Calculated properties

## a single W adatom on one layer of pseudomorphic Rh on Ir(111)
r2SCAN+rVV10 results
remark: not checked against measurements; the program warned about an electronic state; the added element's arrangement is assumed
E_a for hopping along the fast-diffusion direction: 0.559 eV

## a single Sn adatom on Pt(100)
r2SCAN+rVV10 results
remark: this method missed its lab check on barriers
E_a for hopping along the fast-diffusion direction: 0.857 eV
E_exch, barrier for swapping with a top-layer atom: 0.722 eV